Within r²SCAN, Ca3Ni2Ge8 (space group Cmmm) is found to have a mean Bader charge (Ca) of 1.41 e, a mean Bader charge (Ni) of -0.45 e and a mean Bader charge (Ge) of -0.42 e.

Cs2LiAsO4 (space group Cmc21) was studied in r²SCAN, where its mean Bader charge (Cs) equals 0.87 e, its mean Bader charge (Li) equals 0.90 e, its mean Bader charge (As) equals 2.75 e and its mean Bader charge (O) equals -1.34 e.

ClF3 (space group Pnma) was studied in r2SCAN+rVV10, where its mean Bader charge (Cl) equals 1.36 e and its mean Bader charge (F) equals -0.45 e.

SrBi3 (space group C2/m) was studied in r2SCAN+rVV10, where its mean Bader charge (Sr) equals 1.38 e and its mean Bader charge (Bi) equals -0.46 e.

Mg14HfSn (space group Amm2) was studied in r²SCAN, where its mean Bader charge (Mg) equals 0.51 e, its mean Bader charge (Hf) equals -3.85 e and its mean Bader charge (Sn) equals -2.56 e.

Na2Fe3Cl8 (space group R-3) was studied in r2SCAN+U, where its mean Bader charge (Na) equals 0.89 e, its mean Bader charge (Fe) equals 1.37 e and its mean Bader charge (Cl) equals -0.74 e.

La2RhGe (space group P21/m) was studied in r²SCAN, where its mean Bader charge (La) equals 1.33 e, its mean Bader charge (Rh) equals -1.43 e and its mean Bader charge (Ge) equals -1.23 e.

Within r2SCAN+rVV10, C6H14N4O6 (space group P21/c) is found to have a mean Bader charge (C) of 1.38 e, a mean Bader charge (H) of 0.32 e, a mean Bader charge (O) of -1.26 e and a mean Bader charge (N) of -1.31 e.

Li4PtRuO6 (space group C2) was studied in r²SCAN, where its mean Bader charge (Li) equals 0.91 e, its mean Bader charge (Pt) equals 1.52 e, its mean Bader charge (Ru) equals 1.80 e and its mean Bader charge (O) equals -1.16 e.

TiNi7 (space group P-6m2) was studied in r²SCAN, where its mean Bader charge (Ti) equals 1.43 e and its mean Bader charge (Ni) equals -0.20 e.

SrMn3Al9 (space group C2/m) was studied in r²SCAN, where its mean Bader charge (Sr) equals 1.24 e, its mean Bader charge (Mn) equals -0.84 e and its mean Bader charge (Al) equals 0.14 e.

Within r2SCAN+rVV10, ordered K0.5Li0.5SbSe2 (space group Cmcm) is found to have a mean Bader charge (K) of 0.81 e, a mean Bader charge (Li) of 0.87 e, a mean Bader charge (Sb) of 1.04 e and a mean Bader charge (Se) of -0.94 e.